Computed values

## C12H11FO4S (P-1)
r2SCAN+rVV10 results
mean electron effective mass: 3.50 electron masses

## cubic Sc6Al2CN (Fm-3m)
DFT (r2SCAN) results
remark: metallic, and in good metals electrons carry most of the heat
electronic thermal conductivity by Wiedemann Franz at 300 K: 34 W/(m K)
bulk over shear modulus: 1.20
longitudinal sound speed: 8.45 km/s
transverse sound speed: 5.31 km/s
mean sound speed: 5.85 km/s
Debye temperature: 669 K
minimum lattice thermal conductivity: 1.6 W/(m K)

## hexagonal CaMg6Zr (P-6m2)
DFT (r2SCAN) results
permittivity at 633 nm (ε1): -4.0
permittivity at 633 nm (ε2): 14

## orthorhombic Zr3Co (Cmcm)
DFT (r2SCAN) results
states at the Fermi level: 0.98 per eV per atom